Calculated properties

Crystal & Space group & Theory & net magnetic moment μ [Bohr magnetons per atom] \\
\hline
LiCdBS3 & Cc & r2SCAN+rVV10 & 0.00 \\
tetragonal AsCd2I3Li2 & P-4m2 & r2SCAN+rVV10 & 0.00 \\
orthorhombic NbReSe4 & Pmma & optB86b-vdW & 0.00 \\
Ta3Sb & Pm-3n & DFT (r2SCAN) & 0.00 \\
triclinic AgS8Sb5 & P-1 & r2SCAN+rVV10 & 0.00 \\
tetragonal Ir2ThZn2 & I4/mmm & DFT (r2SCAN) & 0.00 \\
monoclinic S2SeSn3 & P2_1/c & DFT (r2SCAN) & 0.00 \\
monoclinic AgC4N3 & P2_1/m & r2SCAN+D4 & 0.00 \\